compound & space group & case & functional & remark & result \\
\hline
AgSb3 & R-3m & (10-10) surface, 12.1 Å film & r2SCAN & - & DOS within ~0.2 eV of E$_F$ 0.316 states/eV per atom \\
tetragonal ScPd$_2$In$_7$(100) surface & I4/mmm & 9.0 Å slab & r2SCAN+SOC & doubtful & DOS within ~0.2 eV of E$_F$ 0.574 states/eV per atom \\
tetragonal MnFeAl$_2$(100) surface & I-4m2 & 3.6 Å slab & HISS & - & DOS within ~0.2 eV of E$_F$ 0.276 states/eV per atom; spin polarization ratio near the Fermi energy -3.67 %; maximum atom-resolved spin moment 3.936 Bohr magnetons \\
tetragonal ZrInTe & I4/mmm & - & PBEsol & - & DOS within ~0.2 eV of E$_F$ 0.435 states/eV per atom; Voigt–Reuss–Hill shear modulus 51.95 GPa; E$_{Hill}$ 130.9 GPa; elastic stiffness coefficient c$_{11}$ 144.0 GPa; elastic stiffness coefficient c$_{12}$ 83.48 GPa; elastic stiffness coefficient c$_{13}$ 51.51 GPa \\
tetragonal CaRh$_2$GeP(100) surface & I4mm & 8.0 Å slab & rVV10 & - & DOS within ~0.2 eV of E$_F$ 0.622 states/eV per atom \\
trigonal FeCoNi$_2$(10-10) surface & P-3m1 & 8.5 Å slab & PBEsol & - & DOS within ~0.2 eV of E$_F$ 1.111 states/eV per atom; spin polarization ratio near the Fermi energy -70.79 %; maximum atom-resolved spin moment 2.769 Bohr magnetons \\
tetragonal WNi$_2$Cu(110) surface & P4/mmm & 3.8 Å slab & r2SCAN+rVV10 & - & DOS within ~0.2 eV of E$_F$ 1.026 states/eV per atom \\
Mg5Rh6Sn & Cmmm & (010) surface, 13.1 Å film & HSE06 & doubtful & DOS within ~0.2 eV of E$_F$ 0.392 states/eV per atom \\
tetragonal AgIn$_4$(001) surface & I4/m & 4.9 Å slab & r2SCAN+SOC & doubtful & DOS within ~0.2 eV of E$_F$ 0.647 states/eV per atom \\
tetragonal Nb$_5$Mo$_4$Ru(101) surface & P4/mmm & 12.5 Å slab & r2SCAN & - & DOS within ~0.2 eV of E$_F$ 0.771 states/eV per atom \\
Hf2TiTe6 & R-3 & sheet, 1 layer & LDA & doubtful: the k-mesh, or the interpolation on it, may be too coarse & DOS within ~0.2 eV of E$_F$ 0.457 states/eV per atom \\
In4PAs3 & R-3m & (10-10) surface, 5.7 Å film & HSE06 & - & DOS within ~0.2 eV of E$_F$ 0.238 states/eV per atom \\